First-principles data

Within LDA, AgYSn₂ (P4/mmm) (remark: doubtful) is found to have a mean Fermi velocity of 6.436 10⁵ m/s.
Zr₃Mg (Pmmm) (using the Zr₃Zn cell parameters) was studied in PBEsol (remark: doubtful), where its mean Fermi velocity equals 3.091 10⁵ m/s.
Mg2AuIn (Fm-3m) was studied in HSEsol+SOC (remark: doubtful), where its mean Fermi velocity equals 14.58 10⁵ m/s.
Within r2SCAN+rVV10, YGaGe₂ (P4/mmm) (remark: doubtful) is found to have a mean Fermi velocity of 8.453 10⁵ m/s.
Within r²SCAN, ZrS (P4/nmm) (+1% biaxial strain in the (001) plane) (remark: doubtful) is found to have a mean Fermi velocity of 4.883 10⁵ m/s.
Ba₂IrCu (R3m) (pressure: 0.5 GPa) was studied in HSE03+SOC (remark: doubtful), where its mean Fermi velocity equals 2.464 10⁵ m/s.
L12 Pt₃Ag ([110] axis strained uniaxially by +1%) was studied in r²SCAN, where its mean Fermi velocity equals 4.352 10⁵ m/s, its energy relative to the unstrained cell equals 0.834 meV/atom and its uniaxial stress, positive in tension equals 1.599 GPa.
La3Ge (Pm-3m) (on the lattice of La3Sn) was studied in PBEsol (remark: doubtful), where its mean Fermi velocity equals 3.336 10⁵ m/s.